DFT results

## AgBa (010) (space group Pnma), 7.3 Å film
PET-OMAD-S (machine-learned potential) results
surface energy: 0.42 J/m2

## CuTaZn2 (110) (space group P4/mmm), 7.9 Å film
r²SCAN results
surface energy: 1.90 J/m2

## AuIn4Rh (101) (space group P4/mmm), 11.1 Å film
HSEsol results
remark: doubtful: it includes the strain energy of another functional's geometry
surface energy: 0.91 J/m2

## Ba2Bi2O2Te3 (010) (space group C2/m), 8.7 Å film
PBEsol+D3(BJ) results
remark: doubtful: it includes the strain energy of another functional's geometry
surface energy: 0.73 J/m2

## L10 IrTa (110), 10.1 Å film
r²SCAN results
surface energy: 3.20 J/m2

## MoTa5 (100) (space group C2/m), 14.7 Å film
PET-OMat-S (machine-learned potential) results
surface energy: 2.57 J/m2

## LiC2HO2 (010) (space group P-1), 4.7 Å film
r²SCAN+rVV10 results
remark: doubtful: it includes the strain energy of another functional's geometry
surface energy: 0.40 J/m2

## LaCuS2 (space group P3m1), (11-20) surface, 6.1 Å film
DFT-LDA results
remark: doubtful: it includes the strain energy of another functional's geometry
surface energy: 0.69 J/m2